First-principles data

layer of NO adsorbates on the mixed Sc–Si termination of ScSi(010) (axis convention c < a < b), supercell area of 1.16 nm² by harmonic free energies on rev-vdW-DF2 (remark: not checked against measurements; rough, and ignores reactions; a lower bound, as no denser layer was counted) -> equilibrium areal density of the adsorbate at 200 °C and a NO pressure of 10 Pa 8.6 per nm², equilibrium areal density of the adsorbate at 300 °C and a NO pressure of 10 Pa 8.6 per nm², equilibrium areal density of the adsorbate at 400 °C and a NO pressure of 10 Pa 8.6 per nm²
Cu(111) with an adlayer of Zn atoms, supercell area of 0.9 nm² by harmonic free energies on optB88-vdW//rev-vdW-DF2 (remark: not checked against measurements; rough, and ignores reactions) -> equilibrium coverage (400 °C, under 10 Pa of Zn) 0.0 per nm²
NH$_{3}$/δ-Ni$_{2}$Si(100), Ni-terminated surface (lattice constants c > a > b), supercell area of 1.05 nm² by harmonic free energies on optB88-vdW//rev-vdW-DF2 (remark: not checked against measurements; rough, and ignores reactions) -> equilibrium areal density of the adsorbate at 200 °C and a NH$_{3}$ pressure of 10 Pa 1.0 per nm², equilibrium areal density of the adsorbate at 300 °C and a NH$_{3}$ pressure of 10 Pa 0.0 per nm², equilibrium areal density of the adsorbate at 400 °C and a NH$_{3}$ pressure of 10 Pa 0.0 per nm²
Pt(111) with an adlayer of H atoms, supercell area of 1.29 nm² by harmonic free energies on optB88-vdW//rev-vdW-DF2 (remark: rough, and ignores reactions) -> equilibrium areal density of the adsorbate at 200 °C and a H$_{2}$ pressure of 10 Pa 0.0 per nm², equilibrium areal density of the adsorbate at 300 °C and a H$_{2}$ pressure of 10 Pa 0.0 per nm², equilibrium areal density of the adsorbate at 400 °C and a H$_{2}$ pressure of 10 Pa 0.0 per nm²